First-principles data

monoclinic HfO4V (space group P21, no. 4), neutral O-site vacancy (v_O) (site 1 of 4), 24-atom supercell by DFT-r2SCAN → net spin magnetic moment per cell 6 μ_B, largest on-site spin moment 1.442 μ_B
trigonal Ba2O9Sn3Sr (space group P-3m1, no. 164) by DFT-PBE → V/N 14.3 Å^3/atom
GeP (space group C2/m), sheet, 2 layers by PBE+D3(BJ) → valence band maximum below the vacuum level 4.92 eV
tetragonal Ga2LiSc2 (space group P4/mbm, no. 127), Hf dopant on a Sc site (Hf_Sc), 1 of 12 replaced by rev-vdW-DF2 → density of states within about 0.4 eV of the Fermi energy 0.733 states/eV per atom
tetragonal InLu2Pd2(1 0 0) (space group P4/mbm, no. 127), film thickness 11.4 Å by optB88-vdW → work function φ 3.16 eV
monoclinic BiIn2Sb (space group P21/m, no. 11) by DFT-PBEsol → V/N 28.4 Å^3/atom
rhombohedral ordered AlSb0.5P0.5(11-20) (space group R3m, no. 160), film thickness 8.2 Å by DFT-HSE06 → computed energy gap 1.50 eV
monoclinic H2LiN (space group C2, no. 5), Zn dopant on a Li site (Zn_Li) (4-fold site), 1 of 8 replaced by DFT (LDA) (remark: doubtful: it includes the strain energy of another functional's geometry) → substitution energy 2.66 eV
orthorhombic Al3AsP2 (space group Imm2, no. 44) by DFT-PBEsol → V/N 21.2 Å^3/atom
orthorhombic CoNiPt2 (space group Pmmm, no. 47) by EAM (force field) (remark: without LO-TO splitting) → highest phonon wavenumber at q = 0 (without LO–TO splitting) 245 1/cm
AuZnP3 (space group C2/m), Al substituting for Zn, 25% Al by DFT-PBEsol → density of states within about 0.4 eV of the Fermi energy 0.267 states/eV per atom
orthorhombic Ge6PbSi4Sn (space group C222, no. 21) by PET-OMAD-S (machine-learned potential) → V/N 23.9 Å^3/atom